[MS-B86bl] ordered MgZr0.5Ti0.5O3 (R3, No. 146), 2 + 2 superlattice: calculated energy band gap = 3.88 eV
[BLYP] MoIr2Ga (P4/mmm) (remark: doubtful: it includes the strain energy of another functional's geometry): ΔE_f = -0.25 eV per atom
[PET-MAD-S 1.6 (machine-learned potential)] Nb10CuAg (Cmmm), 2 + 2 superlattice: average volume per atom = 17.5 A^3/atom
[PET-OMAD-S (machine-learned potential)] D019 trititanium aluminide: ΔE_f = -0.28 eV per atom; vs lab value: formation enthalpy = -100.4 kJ/mol (300 K)
[DFT-r2SCAN] Co2ScTi4Y (P-1, No. 2), 2 + 2 superlattice: crystallographic density D_x = 5.161 g/cm³, average distance from each atom to its closest neighbor = 2.464 Å, cell parameter a = 5.963 Å, cell length b = 6.275 Å, cell parameter along the c axis = 7.751 Å, Sc–neighbour distance averaged over the 2 closest atoms = 2.670 Å
[DFT-r2SCAN] InNb4Ti (Amm2, No. 38) (remark: doubtful: it includes the strain energy of another functional's geometry): ΔE_f = 0.01 eV per atom
[DFT-PBEsol] TiMnCoGa (F-43m): ΔE_f = -0.38 eV per atom
[MACE-MPA-0 (machine-learned potential)] ordered Hg0.5Cd0.5S0.5Te0.25Se0.25 (R3m, No. 160), 2 + 2 superlattice: ΔE_f = -0.36 eV per atom
[DFT-r2SCAN] AgAl2Au (Pm, No. 6), 3 + 3 superlattice: crystallographic density D_x = 8.819 g/cm³, average distance from each atom to its closest neighbor = 2.633 Å, cell parameter a = 6.584 Å, cell length b = 9.373 Å, cell parameter along the c axis = 6.584 Å, angle between the a and c axes of the conventional cell = 93.90 degrees
[MACE-MPA-0 (machine-learned potential)] PbS2 (Pnnm): average volume per atom = 28.5 A^3/atom
[DFT (LDA)] PdTaV (P4mm, No. 99), 1 + 1 superlattice: average DOS within approximately ±0.4 eV of the Fermi level = 0.958 states/eV per atom
[DFT-HSE06] MgZrCo2Ni2 (Imm2), 1 + 1 superlattice: calculated energy band gap = 0.00 eV
[r2SCAN-L] CdNY3 (P4/mmm, No. 123): average DOS within approximately ±0.4 eV of the Fermi level = 0.981 states/eV per atom
[rVV10] MgNi4Zr (F-43m, No. 216): average volume per atom = 13.7 A^3/atom
[MACE-MPA-0 (machine-learned potential)] Al2Cr5Mo (P-4m2, No. 115): average volume per atom = 12.9 A^3/atom
[DFT-HSE06] InGa3P2As2 (P-4m2) (remark: doubtful: it includes the strain energy of another functional's geometry): ΔE_f = -0.43 eV per atom